PBEsol on HSE06 geometries gives Ga-site Mg in β-Ga₂O₃ (charge 0, spin 1/2, on the Ga site with 6 O at a mean 2.00 Å, about C1 symmetry, nucleus: Ga with 4 O at 1.81 to 1.86 Å, 3.29 Å from the atom with the most spin) a nuclear quadrupole coupling constant (NQCC) of gallium-69 of 17.4 MHz and an integrated spin magnetization in the atom's Voronoi volume of -0.002 electrons.

rev-vdW-DF2 predicts that the reaction Ru(tmm)(CO)3* + O* → Ru(CH2C(CH)CH2)(CO)3* + OH* on Ru(0001) precovered with 5.0 O per nm² (1.59 nm² cell, tmm: trimethylenemethane) (remark: this method missed its lab check on clean surfaces' barriers) has an activation barrier from reactants adsorbed at infinite separation of 1.40 eV.

RPBE gives Mo self-diffusion along the Σ13 (510)[001] symmetric tilt grain boundary in bcc Mo (remark: the same calculation in r2SCAN missed its lab check; may depend on the cell's width) an Em of the Mo self-interstitial along [15̄0] of 2.12 eV.

HSE06 on r2SCAN geometries gives an In atom (bonded to 6 O; 2.56 Å from the defect) at interstitial H (charge +1; as a hydroxyl; nearest metals In at 2.3 Å, Zn at 2.5 Å, In at 2.6 Å, Zn at 3.0 Å and In at 3.1 Å) in amorphous 2:1:3 indium-gallium-zinc oxide (remark: such values missed their lab check, which had only other elements; a learned potential made the glass) an indium-115 quadrupolar coupling C_Q of -84 MHz.